[DFT-r2SCAN] NiPd9Zn2 intermetallic (P4/mmm): nearest neighbours (Ni–Pd) = 2.69 Å, nearest neighbours (Pd–Pd) = 2.69 Å, nearest neighbours (Pd–Zn) = 2.73 Å
[DFT-r2SCAN] BaCu2InS4 (barium copper indium sulfide) (I-42m): nearest neighbours (Cu–S) = 2.40 Å, nearest neighbours (In–S) = 2.48 Å, nearest neighbours (Ba–S) = 3.11 Å
[DFT-r2SCAN] Ta4VMn5 (P4/mmm): nearest neighbours (V–Mn) = 2.59 Å, nearest neighbours (Ta–Mn) = 2.62 Å
[DFT-r2SCAN] La2Ti3O9 (I23): nearest neighbours (Ti–O) = 1.92 Å, nearest neighbours (La–O) = 2.49 Å
[DFT-r2SCAN] Li2PaPt2 (R-3m): nearest neighbours (Li–Li) = 2.43 Å, nearest neighbours (Li–Pt) = 2.57 Å, nearest neighbours (Pa–Pt) = 2.85 Å
[DFT-r2SCAN] La4CoZn intermetallic (P21/m): nearest neighbours (La–Co) = 2.61 Å, nearest neighbours (La–Zn) = 3.05 Å
[DFT-r2SCAN] ScHf2NbC4 (scandium hafnium niobium carbide) (P2/m): nearest neighbours (Nb–C) = 2.25 Å, nearest neighbours (Hf–C) = 2.28 Å, nearest neighbours (Sc–C) = 2.30 Å
[DFT-r2SCAN] TaCu5Zn4 intermetallic (P4/mmm): nearest neighbours (Cu–Zn) = 2.52 Å, nearest neighbours (Ta–Cu) = 2.73 Å
[DFT-r2SCAN] Sc4Zr2N3S3 (C2/c): nearest neighbours (Sc–N) = 2.24 Å, nearest neighbours (Zr–N) = 2.26 Å, nearest neighbours (Sc–S) = 2.62 Å
[DFT-r2SCAN] Pd2AuAl intermetallic (P4/mmm): nearest neighbours (Pd–Al) = 2.57 Å, nearest neighbours (Pd–Au) = 2.88 Å
[r2SCAN+rVV10] Rb3Pb2PuS6 (rubidium lead plutonium sulfide) (C2/m): nearest neighbours (Pu–S) = 2.65 Å, nearest neighbours (Pb–S) = 2.95 Å, nearest neighbours (Rb–S) = 3.25 Å
[DFT-r2SCAN] Li7N2At (R3m): nearest neighbours (Li–N) = 1.97 Å, nearest neighbours (Li–Li) = 2.06 Å, nearest neighbours (Li–At) = 2.86 Å
[DFT-r2SCAN] iron thiogallate (I-42m): nearest neighbours (Ga–S) = 2.29 Å, nearest neighbours (Fe–S) = 2.32 Å
[DFT-r2SCAN] Au8InGa2 intermetallic (C2/m): nearest neighbours (Au–Ga) = 2.60 Å, nearest neighbours (Au–Au) = 2.80 Å, nearest neighbours (Au–In) = 2.85 Å
[DFT-r2SCAN] Ba3GdRe2O9 (barium gadolinium rhenium oxide) (P63/mmc): nearest neighbours (Re–O) = 1.94 Å, nearest neighbours (Gd–O) = 2.26 Å, nearest neighbours (Ba–O) = 2.79 Å
[r2SCAN+rVV10] KEuHgSe3 (potassium europium mercury selenide) (Cmcm): nearest neighbours (Hg–Se) = 2.60 Å, nearest neighbours (Eu–Se) = 2.96 Å, nearest neighbours (K–Se) = 3.29 Å
[r2SCAN+rVV10] C13H17NO4S (P21): nearest neighbours (H–N) = 1.02 Å, nearest neighbours (C–H) = 1.08 Å, nearest neighbours (C–O) = 1.37 Å, nearest neighbours (C–C) = 1.39 Å, nearest neighbours (O–S) = 1.43 Å, nearest neighbours (C–N) = 1.46 Å
[DFT-r2SCAN] CeCr4S8 (cerium chromium sulfide) (R-3m): nearest neighbours (Cr–S) = 2.39 Å, nearest neighbours (Ce–S) = 2.72 Å
[DFT-r2SCAN] Hf4ZnGe (hafnium zinc germanide) (P4/mcc): nearest neighbours (Ge–Ge) = 2.62 Å, nearest neighbours (Zn–Zn) = 2.62 Å, nearest neighbours (Hf–Ge) = 2.84 Å
[DFT-r2SCAN] TaMn2Pt8 intermetallic (C2/m): nearest neighbours (Mn–Pt) = 2.70 Å, nearest neighbours (Pt–Pt) = 2.75 Å, nearest neighbours (Ta–Pt) = 2.75 Å
[DFT-r2SCAN] Y6PtSe5 (yttrium platinum selenide) (C2/m): nearest neighbours (Y–Pt) = 2.76 Å, nearest neighbours (Y–Se) = 2.91 Å
[DFT-r2SCAN] CrMnFeSi (chromium manganese iron silicide) (F-43m): nearest neighbours (Cr–Fe) = 2.41 Å, nearest neighbours (Cr–Mn) = 2.41 Å, nearest neighbours (Mn–Si) = 2.41 Å
[DFT-r2SCAN] Ag14InAl intermetallic (Amm2): nearest neighbours (Ag–Ag) = 2.87 Å, nearest neighbours (Ag–Al) = 2.89 Å, nearest neighbours (Ag–In) = 2.90 Å
[DFT-r2SCAN] lead scandium antimonate (C2/c): nearest neighbours (Sb–O) = 1.98 Å, nearest neighbours (Sc–O) = 2.08 Å, nearest neighbours (Pb–O) = 2.53 Å